{"formula": "K3LaNd2O6", "sg": "C2/m", "xc": "r2SCAN shifted to the HSE06 gap", "long-wavelength index of refraction": 1.84, "high-frequency dielectric constant": 3.38, "index of refraction at 589 nm": 1.87, "long-wavelength birefringence": 0.094, "optical anisotropy Δn (589 nm)": 0.102, "Vd": 36}
{"formula": "monoclinic La₈FeIn₂", "sg": "No. 12", "xc": "r2SCAN", "density of states at the Fermi energy [per eV per atom]": 0.88}